Computed values

## hexagonal Si3N4(10-10)/β-Ba2TiO4(001) junction
r2SCAN+rVV10 with HSE06 band edges results
barrier height for holes going from the film to the substrate: 1.19 eV
barrier height for electrons going from the substrate to the film: 1.21 eV

## cubic Rb2Se(111)/hexagonal MoS2(0001) junction
r2SCAN+rVV10 with HSE06 band edges results
barrier height for holes going from the film to the substrate: 0.877 eV
barrier height for electrons going from the substrate to the film: 2.06 eV

## tetragonal Rb2HgO2(101)/tetragonal SnO2(100) junction, lattice match 3
r2SCAN+rVV10 with HSE06 band edges results
barrier height for holes going from the film to the substrate: 2.49 eV
barrier height for electrons going from the substrate to the film: 3.03 eV

## cubic MgAl2O4(110)/tetragonal BaTiO3(110) junction
r2SCAN+rVV10 with HSE06 band edges results
barrier height for holes going from the film to the substrate: -0.533 eV
barrier height for electrons going from the substrate to the film: 3.45 eV